Relaxed structures from a DFT study of chd adsorbed on Mo(110) precovered with 10.7 CO per nm²

They can include metastable forms and reference structures, such as a clean host or a free molecule. Learned potentials proposed many of the starting structures, and made any amorphous part.

A slab (C18H8Mo64O12), relaxed in rev-vdW-DF2 with the first 32 atoms held:
102
Lattice="10.9074 0 0 -3.6358 10.2836 0 0 0 27.5" pbc="T T F"
Mo 0 0 6
Mo 2.727 0 6
Mo 5.454 0 6
Mo 8.181 0 6
Mo -0.909 2.571 6
Mo 1.818 2.571 6
Mo 4.545 2.571 6
Mo 7.272 2.571 6
Mo -1.818 5.142 6
Mo 0.909 5.142 6
Mo 3.636 5.142 6
Mo 6.363 5.142 6
Mo -2.727 7.713 6
Mo 0 7.713 6
Mo 2.727 7.713 6
Mo 5.454 7.713 6
Mo 0.909 1.285 8.226
Mo 3.636 1.285 8.226
Mo 6.363 1.285 8.226
Mo 9.089 1.285 8.226
Mo 0 3.856 8.226
Mo 2.727 3.856 8.226
Mo 5.454 3.856 8.226
Mo 8.181 3.856 8.226
Mo -0.909 6.427 8.226
Mo 1.818 6.427 8.226
Mo 4.545 6.427 8.226
Mo 7.272 6.427 8.226
Mo -1.818 8.998 8.226
Mo 0.909 8.998 8.226
Mo 3.636 8.998 8.226
Mo 6.363 8.998 8.226
Mo 5.443 0.008 10.418
Mo 7.261 2.579 10.418
Mo 9.078 5.15 10.417
Mo -0.011 7.722 10.417
Mo 8.181 0 10.488
Mo -0.909 2.571 10.487
Mo 1.838 2.557 10.457
Mo 4.55 2.567 10.457
Mo 0.91 5.142 10.486
Mo 3.656 5.128 10.457
Mo 6.366 5.14 10.459
Mo -2.724 7.711 10.459
Mo 2.727 7.714 10.488
Mo 5.473 7.699 10.458
Mo -3.616 10.27 10.457
Mo -0.906 10.282 10.46
Mo 9.064 1.304 12.628
Mo -0.023 3.876 12.624
Mo 1.791 6.444 12.625
Mo 3.611 9.017 12.627
Mo 0.917 1.281 12.687
Mo 3.657 1.272 12.714
Mo 6.367 1.282 12.662
Mo 2.741 3.847 12.683
Mo 5.476 3.842 12.709
Mo 8.185 3.854 12.661
Mo -0.909 6.427 12.655
Mo 4.552 6.422 12.687
Mo 7.29 6.415 12.713
Mo -1.798 8.986 12.714
Mo 0.912 8.996 12.662
Mo 6.37 8.994 12.688
C -0.03 1.965 14.332
C 1.763 4.553 14.296
C 3.599 7.1 14.332
C 5.418 9.674 14.335
C 2.957 1.775 14.554
C 4.791 4.339 14.553
C 6.589 6.904 14.558
C -2.488 9.489 14.56
C 6.127 1.447 14.685
C 7.977 4.006 14.687
C -1.184 6.612 14.666
C 0.694 9.135 14.69
O -0.384 2.23 15.423
O 1.364 4.84 15.369
O 3.233 7.361 15.42
O 5.049 9.938 15.42
O 2.764 1.916 15.695
O 4.612 4.472 15.697
O 6.398 7.036 15.7
O -2.675 9.627 15.701
O 6.044 1.505 15.837
O 7.912 4.06 15.84
O -1.286 6.675 15.818
O 0.62 9.179 15.843
H -0.366 4.307 17.229
H 3.63 5.902 17.918
H 1.044 2.553 18.033
H 3.336 3.467 18.017
C 2.651 5.477 18.145
C 2.486 4.13 18.193
C -0.029 4.437 18.277
C 1.54 6.366 18.385
C 1.171 3.517 18.55
C 0.272 5.887 18.465
H 1.726 7.439 18.453
H -0.566 6.577 18.584
H -0.896 4.137 18.886
H 1.209 3.265 19.631

A slab (C18H8Mo64O12), relaxed in rev-vdW-DF2 with the first 32 atoms held:
102
Lattice="10.9074 0 0 -3.6358 10.2836 0 0 0 27.5" pbc="T T F"
Mo 0 0 6
Mo 2.727 0 6
Mo 5.454 0 6
Mo 8.181 0 6
Mo -0.909 2.571 6
Mo 1.818 2.571 6
Mo 4.545 2.571 6
Mo 7.272 2.571 6
Mo -1.818 5.142 6
Mo 0.909 5.142 6
Mo 3.636 5.142 6
Mo 6.363 5.142 6
Mo -2.727 7.713 6
Mo 0 7.713 6
Mo 2.727 7.713 6
Mo 5.454 7.713 6
Mo 0.909 1.285 8.226
Mo 3.636 1.285 8.226
Mo 6.363 1.285 8.226
Mo 9.089 1.285 8.226
Mo 0 3.856 8.226
Mo 2.727 3.856 8.226
Mo 5.454 3.856 8.226
Mo 8.181 3.856 8.226
Mo -0.909 6.427 8.226
Mo 1.818 6.427 8.226
Mo 4.545 6.427 8.226
Mo 7.272 6.427 8.226
Mo -1.818 8.998 8.226
Mo 0.909 8.998 8.226
Mo 3.636 8.998 8.226
Mo 6.363 8.998 8.226
Mo 5.443 0.008 10.418
Mo 7.26 2.579 10.417
Mo 9.078 5.151 10.417
Mo -0.011 7.721 10.418
Mo 8.181 0 10.488
Mo -0.909 2.571 10.486
Mo 1.838 2.557 10.456
Mo 4.548 2.569 10.459
Mo 0.909 5.142 10.488
Mo 3.655 5.128 10.458
Mo 6.365 5.14 10.459
Mo -2.724 7.71 10.459
Mo 2.727 7.713 10.489
Mo 5.473 7.699 10.458
Mo -3.616 10.269 10.456
Mo -0.904 10.28 10.458
Mo 9.065 1.304 12.623
Mo -0.025 3.873 12.625
Mo 1.793 6.446 12.627
Mo 3.611 9.016 12.628
Mo 0.923 1.277 12.679
Mo 3.657 1.272 12.713
Mo 6.366 1.284 12.661
Mo 5.473 3.843 12.714
Mo 2.734 3.85 12.686
Mo 8.181 3.857 12.655
Mo -0.907 6.425 12.661
Mo 4.552 6.423 12.688
Mo 7.291 6.415 12.714
Mo -1.797 8.984 12.712
Mo 0.913 8.996 12.662
Mo 6.37 8.993 12.688
C -0.06 1.966 14.296
C 1.782 4.536 14.329
C 3.602 7.102 14.336
C 5.422 9.674 14.334
C 2.955 1.767 14.554
C 4.776 4.331 14.561
C 6.603 6.912 14.563
C -2.491 9.474 14.559
C 6.153 1.444 14.686
C 7.937 4.038 14.67
C -1.116 6.565 14.69
C 0.681 9.161 14.686
O -0.458 2.233 15.373
O 1.417 4.804 15.415
O 3.234 7.366 15.421
O 5.062 9.94 15.423
O 2.761 1.903 15.695
O 4.585 4.462 15.702
O 6.416 7.048 15.704
O -2.68 9.608 15.701
O 6.085 1.5 15.839
O 7.854 4.098 15.823
O -1.188 6.609 15.843
O 0.601 9.217 15.838
H 8.625 1.885 17.253
H 1.65 3.474 17.94
H 1.445 0.992 18.195
C 0.679 3.045 18.19
C 10.228 1.028 18.317
C 0.548 1.609 18.259
C 8.982 1.849 18.303
H 6.5 10.223 18.282
C -0.389 3.851 18.419
H -0.28 4.936 18.366
H 8.373 3.933 18.498
C 9.196 3.279 18.821
H 8.175 1.349 18.86
H 9.157 3.279 19.931

A slab (C18H8Mo64O12), relaxed in rev-vdW-DF2 with the first 32 atoms held:
102
Lattice="10.9074 0 0 -3.6358 10.2836 0 0 0 27.5" pbc="T T F"
Mo 0 0 6
Mo 2.727 0 6
Mo 5.454 0 6
Mo 8.181 0 6
Mo -0.909 2.571 6
Mo 1.818 2.571 6
Mo 4.545 2.571 6
Mo 7.272 2.571 6
Mo -1.818 5.142 6
Mo 0.909 5.142 6
Mo 3.636 5.142 6
Mo 6.363 5.142 6
Mo -2.727 7.713 6
Mo 0 7.713 6
Mo 2.727 7.713 6
Mo 5.454 7.713 6
Mo 0.909 1.285 8.226
Mo 3.636 1.285 8.226
Mo 6.363 1.285 8.226
Mo 9.089 1.285 8.226
Mo 0 3.856 8.226
Mo 2.727 3.856 8.226
Mo 5.454 3.856 8.226
Mo 8.181 3.856 8.226
Mo -0.909 6.427 8.226
Mo 1.818 6.427 8.226
Mo 4.545 6.427 8.226
Mo 7.272 6.427 8.226
Mo -1.818 8.998 8.226
Mo 0.909 8.998 8.226
Mo 3.636 8.998 8.226
Mo 6.363 8.998 8.226
Mo 5.442 0.008 10.418
Mo 7.259 2.578 10.416
Mo 9.078 5.151 10.417
Mo -0.011 7.72 10.418
Mo 8.18 -0.001 10.487
Mo -0.909 2.571 10.486
Mo 1.838 2.556 10.456
Mo 4.548 2.569 10.459
Mo 0.909 5.142 10.488
Mo 3.655 5.128 10.458
Mo 6.365 5.14 10.459
Mo -2.724 7.71 10.459
Mo 2.727 7.713 10.488
Mo 5.473 7.698 10.458
Mo -3.616 10.269 10.456
Mo -0.904 10.28 10.458
Mo 9.064 1.303 12.622
Mo -0.027 3.871 12.624
Mo 1.792 6.445 12.627
Mo 3.61 9.015 12.627
Mo 0.922 1.276 12.679
Mo 3.655 1.271 12.714
Mo 6.364 1.282 12.661
Mo 2.733 3.85 12.686
Mo 5.472 3.842 12.714
Mo 8.18 3.855 12.655
Mo -0.908 6.423 12.662
Mo 4.551 6.421 12.688
Mo 7.29 6.413 12.714
Mo -1.798 8.982 12.712
Mo 0.912 8.994 12.662
Mo 6.371 8.992 12.686
C -0.068 1.961 14.293
C 1.778 4.529 14.33
C 3.598 7.098 14.336
C 5.415 9.666 14.329
C 2.947 1.764 14.554
C 4.773 4.328 14.561
C 6.599 6.907 14.563
C -2.497 9.47 14.557
C 6.137 1.44 14.684
C 7.934 4.027 14.671
C -1.122 6.556 14.69
C 0.673 9.153 14.686
O -0.471 2.225 15.369
O 1.411 4.791 15.416
O 3.228 7.36 15.42
O 5.05 9.926 15.418
O 2.748 1.9 15.695
O 4.582 4.459 15.702
O 6.412 7.043 15.704
O -2.686 9.603 15.699
O 6.065 1.495 15.837
O 7.85 4.084 15.824
O -1.195 6.598 15.843
O 0.59 9.208 15.838
H 8.545 1.7 17.196
H 1.39 3.59 17.988
H 1.403 1.092 18.187
C 0.453 1.627 18.249
C 0.458 3.07 18.217
H 6.556 10.132 18.209
C 10.188 0.939 18.271
C 8.878 1.653 18.253
H -0.666 4.865 18.433
H 8.083 3.664 18.52
C -0.679 3.773 18.456
H 8.102 1.066 18.768
C 8.959 3.074 18.826
H 8.914 3.027 19.936

A slab (C18H8Mo64O12), relaxed in rev-vdW-DF2 with the first 32 atoms held:
102
Lattice="10.9074 0 0 -3.6358 10.2836 0 0 0 27.5" pbc="T T F"
Mo 0 0 6
Mo 2.727 0 6
Mo 5.454 0 6
Mo 8.181 0 6
Mo -0.909 2.571 6
Mo 1.818 2.571 6
Mo 4.545 2.571 6
Mo 7.272 2.571 6
Mo -1.818 5.142 6
Mo 0.909 5.142 6
Mo 3.636 5.142 6
Mo 6.363 5.142 6
Mo -2.727 7.713 6
Mo 0 7.713 6
Mo 2.727 7.713 6
Mo 5.454 7.713 6
Mo 0.909 1.285 8.226
Mo 3.636 1.285 8.226
Mo 6.363 1.285 8.226
Mo 9.089 1.285 8.226
Mo 0 3.856 8.226
Mo 2.727 3.856 8.226
Mo 5.454 3.856 8.226
Mo 8.181 3.856 8.226
Mo -0.909 6.427 8.226
Mo 1.818 6.427 8.226
Mo 4.545 6.427 8.226
Mo 7.272 6.427 8.226
Mo -1.818 8.998 8.226
Mo 0.909 8.998 8.226
Mo 3.636 8.998 8.226
Mo 6.363 8.998 8.226
Mo 5.443 0.009 10.418
Mo 7.262 2.578 10.417
Mo 9.079 5.15 10.418
Mo -0.012 7.721 10.418
Mo 8.181 0.001 10.488
Mo -0.909 2.571 10.488
Mo 1.837 2.557 10.457
Mo 4.548 2.568 10.457
Mo 0.909 5.142 10.488
Mo 3.656 5.129 10.455
Mo 6.368 5.14 10.457
Mo -2.724 7.711 10.46
Mo 2.727 7.713 10.487
Mo 5.474 7.7 10.458
Mo -3.616 10.27 10.458
Mo -0.907 10.282 10.459
Mo 9.065 1.305 12.627
Mo -0.026 3.876 12.627
Mo 1.792 6.448 12.625
Mo 3.61 9.018 12.625
Mo 0.917 1.283 12.689
Mo 3.655 1.273 12.713
Mo 6.367 1.284 12.663
Mo 5.477 3.842 12.698
Mo 2.735 3.853 12.686
Mo 8.187 3.855 12.663
Mo -0.905 6.427 12.662
Mo 4.553 6.423 12.684
Mo 7.292 6.415 12.713
Mo -1.798 8.986 12.714
Mo 0.911 8.999 12.66
Mo 6.37 8.994 12.689
C -0.039 1.962 14.334
C 1.786 4.533 14.332
C 3.589 7.12 14.313
C 5.415 9.672 14.334
C 2.949 1.773 14.549
C 4.764 4.357 14.521
C 6.598 6.914 14.556
C -2.487 9.474 14.565
C 6.113 1.476 14.681
C 7.939 4.032 14.684
C -1.113 6.577 14.69
C 0.69 9.165 14.685
O -0.405 2.227 15.42
O 1.429 4.793 15.424
O 3.21 7.399 15.393
O 5.043 9.93 15.42
O 2.758 1.912 15.692
O 4.582 4.492 15.666
O 6.406 7.048 15.698
O -2.677 9.608 15.705
O 6.024 1.548 15.832
O 7.853 4.091 15.836
O -1.181 6.627 15.843
O 0.618 9.221 15.837
H 4.069 2.993 17.652
H 4.418 7.364 17.898
H 2.167 6.386 17.951
H 1.951 3.938 18.197
C 3.033 5.787 18.243
C 4.276 6.33 18.219
C 4.039 3.488 18.642
C 5.431 5.553 18.6
C 2.799 4.394 18.731
H 6.402 6.048 18.665
C 5.331 4.216 18.81
H 6.226 3.63 19.03
H 3.964 2.661 19.365
H 2.467 4.47 19.788

A slab (C18H8Mo64O12), relaxed in rev-vdW-DF2 with the first 32 atoms held:
102
Lattice="10.9074 0 0 -3.6358 10.2836 0 0 0 27.5" pbc="T T F"
Mo 0 0 6
Mo 2.727 0 6
Mo 5.454 0 6
Mo 8.181 0 6
Mo -0.909 2.571 6
Mo 1.818 2.571 6
Mo 4.545 2.571 6
Mo 7.272 2.571 6
Mo -1.818 5.142 6
Mo 0.909 5.142 6
Mo 3.636 5.142 6
Mo 6.363 5.142 6
Mo -2.727 7.713 6
Mo 0 7.713 6
Mo 2.727 7.713 6
Mo 5.454 7.713 6
Mo 0.909 1.285 8.226
Mo 3.636 1.285 8.226
Mo 6.363 1.285 8.226
Mo 9.089 1.285 8.226
Mo 0 3.856 8.226
Mo 2.727 3.856 8.226
Mo 5.454 3.856 8.226
Mo 8.181 3.856 8.226
Mo -0.909 6.427 8.226
Mo 1.818 6.427 8.226
Mo 4.545 6.427 8.226
Mo 7.272 6.427 8.226
Mo -1.818 8.998 8.226
Mo 0.909 8.998 8.226
Mo 3.636 8.998 8.226
Mo 6.363 8.998 8.226
Mo 5.442 0.009 10.418
Mo 7.26 2.579 10.418
Mo 9.077 5.149 10.415
Mo -0.011 7.722 10.416
Mo 8.181 0 10.489
Mo -0.909 2.57 10.488
Mo 1.838 2.556 10.457
Mo 4.549 2.568 10.459
Mo 0.91 5.141 10.485
Mo 3.656 5.128 10.457
Mo 6.365 5.14 10.459
Mo -2.725 7.711 10.457
Mo 2.728 7.713 10.488
Mo 5.473 7.699 10.458
Mo -3.617 10.269 10.458
Mo -0.906 10.282 10.46
Mo 9.064 1.303 12.627
Mo -0.024 3.874 12.624
Mo -0.907 6.424 12.647
Mo 1.793 6.444 12.624
Mo 3.61 9.016 12.627
Mo 0.916 1.281 12.689
Mo 3.655 1.271 12.716
Mo 6.365 1.282 12.661
Mo 2.738 3.848 12.681
Mo 5.473 3.842 12.714
Mo 8.184 3.853 12.658
Mo 4.552 6.422 12.688
Mo 7.29 6.413 12.712
Mo -1.799 8.985 12.713
Mo 0.911 8.995 12.661
Mo 6.37 8.993 12.688
C -0.036 1.961 14.335
C 1.774 4.542 14.307
C 3.597 7.094 14.336
C 5.419 9.668 14.338
C 2.96 1.767 14.563
C 4.774 4.329 14.562
C 6.599 6.896 14.564
C -2.488 9.479 14.562
C 6.139 1.428 14.688
C 7.951 4.002 14.68
C -1.165 6.612 14.656
C 0.691 9.129 14.688
O -0.401 2.225 15.422
O 1.399 4.821 15.389
O 3.226 7.349 15.423
O 5.051 9.93 15.423
O 2.767 1.908 15.702
O 4.58 4.463 15.702
O 6.413 7.026 15.706
O -2.674 9.612 15.704
O 6.063 1.478 15.84
O 7.869 4.049 15.833
O -1.248 6.683 15.808
O 0.614 9.166 15.841
H 0.907 6.48 17.342
H 1.128 3.922 18.041
H 9.678 3.285 18.274
C 0.379 4.676 18.293
C -0.926 4.324 18.416
C 0.811 6.103 18.381
H 7.917 5.037 18.592
C 8.967 5.321 18.673
H 1.827 6.177 18.799
H -0.028 8.049 18.891
C -1.597 6.59 19.005
C -0.165 6.992 19.166
H -2.372 7.333 19.207
H 0.073 6.939 20.25

A slab (C18H8Mo64O12), relaxed in rev-vdW-DF2 with the first 32 atoms held:
102
Lattice="10.9074 0 0 -3.6358 10.2836 0 0 0 27.5" pbc="T T F"
Mo 0 0 6
Mo 2.727 0 6
Mo 5.454 0 6
Mo 8.181 0 6
Mo -0.909 2.571 6
Mo 1.818 2.571 6
Mo 4.545 2.571 6
Mo 7.272 2.571 6
Mo -1.818 5.142 6
Mo 0.909 5.142 6
Mo 3.636 5.142 6
Mo 6.363 5.142 6
Mo -2.727 7.713 6
Mo 0 7.713 6
Mo 2.727 7.713 6
Mo 5.454 7.713 6
Mo 0.909 1.285 8.226
Mo 3.636 1.285 8.226
Mo 6.363 1.285 8.226
Mo 9.089 1.285 8.226
Mo 0 3.856 8.226
Mo 2.727 3.856 8.226
Mo 5.454 3.856 8.226
Mo 8.181 3.856 8.226
Mo -0.909 6.427 8.226
Mo 1.818 6.427 8.226
Mo 4.545 6.427 8.226
Mo 7.272 6.427 8.226
Mo -1.818 8.998 8.226
Mo 0.909 8.998 8.226
Mo 3.636 8.998 8.226
Mo 6.363 8.998 8.226
Mo 1.825 2.564 10.444
Mo 4.552 2.562 10.439
Mo 7.275 2.565 10.447
Mo 9.996 2.568 10.43
Mo 0.92 5.131 10.42
Mo -1.815 5.162 10.447
Mo -0.011 7.704 10.438
Mo 2.73 7.71 10.434
Mo 1.821 10.281 10.444
Mo 3.648 5.135 10.45
Mo 6.378 5.161 10.465
Mo 5.464 7.715 10.478
Mo 8.143 7.737 10.504
Mo -0.92 10.262 10.451
Mo 4.566 10.265 10.472
Mo 7.262 10.274 10.467
Mo -0.023 3.867 12.649
Mo -0.946 6.448 12.559
Mo 1.798 6.426 12.636
Mo 0.905 1.327 12.658
Mo 3.628 1.297 12.68
Mo 6.369 1.256 12.693
Mo 9.095 1.261 12.673
Mo 5.433 3.848 12.681
Mo 8.154 3.847 12.651
Mo 2.71 3.86 12.684
Mo 4.505 6.408 12.687
Mo 7.273 6.469 12.735
Mo -1.851 8.998 12.666
Mo 0.872 8.991 12.659
Mo 3.64 8.985 12.663
Mo 6.418 8.995 12.925
C -0.949 4.525 14.321
C 0.804 7.033 14.291
C 2.804 1.892 14.427
C 0.098 2.043 14.386
C 7.22 4.117 14.42
C 4.555 4.35 14.43
C 1.821 4.447 14.417
H 8.359 6.399 14.415
C 3.459 6.865 14.381
C 0.162 9.683 14.41
C 8.289 1.596 14.495
C 5.531 1.776 14.47
C 2.933 9.539 14.474
C 6.311 7.188 14.839
C -2.897 9.375 14.82
H 5.643 6.376 15.128
C 6.598 9.604 15.145
H -2.319 10.268 15.072
C 5.771 8.493 15.175
C 7.728 6.926 15.251
O 0.517 7.085 15.43
O -0.037 2.183 15.542
O -1.125 4.777 15.454
O 3.287 6.925 15.541
H 9.908 0.246 15.604
O 5.373 1.877 15.618
O 2.645 1.998 15.579
O 7.065 4.183 15.578
O 4.399 4.456 15.584
O 1.632 4.573 15.559
H -1.34 7.982 15.558
C -2.413 8.159 15.626
H 4.782 8.563 15.611
O 2.788 9.624 15.629
O 0.005 9.797 15.563
O 8.144 1.653 15.65
H 7.769 6.139 16.015
H -2.603 8.384 16.693
